## amorphous InGaZnO4 quenched at 270 K/ps, Zn atom (bonded to 3 O; 3.17 Å from the defect) at an O vacancy holding one H (charge +1; as H on metal; the missing O was bonded to 1 In, 1 Ga and 1 Zn; nearest metals Ga at 1.8 Å, Zn at 1.9 Å, In at 2.2 Å, Zn at 3.2 Å and Ga at 3.2 Å)
LAK on r2SCAN geometries results
remark: such values missed their lab check; a learned potential made the glass
⁶⁷Zn C_Q: 47.3 MHz